DFT results

- CaPtBr6 (R-3): r²SCAN effective mass of electrons 2.12 m_0
- Ca4Zr3O10 (I4/mmm): GGA-PBEsol effective mass of electrons 0.53 m_0
- HfPtS3Se (Cm): optB86b-vdW (remark: doubtful: the gap is so narrow that the bands may be inverted) effective mass of electrons 0.45 m_0
- InAl2P2N (I-4m2): LDA effective mass of electrons 0.09 m_0
- BaCa3SbTe2Cl (Immm): r²SCAN (remark: doubtful) effective mass of electrons 0.41 m_0
- SrPtTeO6 (P312): vdW-DF3-opt1 effective mass of electrons 0.73 m_0
- Mg7Se2Te5 (R3m): r²SCAN effective mass of electrons 0.25 m_0
- ordered Mg0.75Zn0.25S0.5Te0.5 (Pmm2): GGA-PBEsol effective mass of electrons 0.19 m_0
- Cu2TlAlS4 (I-4): r²SCAN effective mass of electrons 0.11 m_0
- SrPdO3 (P63mc): r²SCAN effective mass of electrons 1.74 m_0
- LiScNiSn (F-43m): mBEEF effective mass of electrons 1.01 m_0
- AgGa3As2S2 (P-4m2): v2-sregTM effective mass of electrons 0.09 m_0
- ZnScAlSSe3 (P1): LDA effective mass of electrons 0.96 m_0
- CdAl2GeN4 (I-42m): N12 effective mass of electrons 0.26 m_0
- ordered LiAl0.5Ga0.5I4 (C2): r²SCAN effective mass of electrons 1.15 m_0
- Sr2MgB2S6 (C2/m): GGA-PBEsol effective mass of electrons 0.81 m_0
- SrTiN2 (I-42d): GGA-PBEsol effective mass of electrons 1.44 m_0
- ScIn5N6 (P3m1): TPSS (remark: doubtful: the gap is so narrow that the bands may be inverted) effective mass of electrons 0.06 m_0
- Sr4O2IBr3 (Cm): LDA effective mass of electrons 0.31 m_0
- SnZr2S3Se3 (P3m1): vdW-DF3-opt2 effective mass of electrons 0.44 m_0
- ZnSiN2 (R-3m): PBEsol+D3(BJ) effective mass of electrons 0.43 m_0
- ordered Cd0.125Hg0.125Zn0.75S (P3m1): AK13 effective mass of electrons 0.51 m_0
- KAg3HfSe4 (P-43m): r²SCAN effective mass of electrons 0.29 m_0
- K4Na2AsBi (P-6m2): r²SCAN effective mass of electrons 0.11 m_0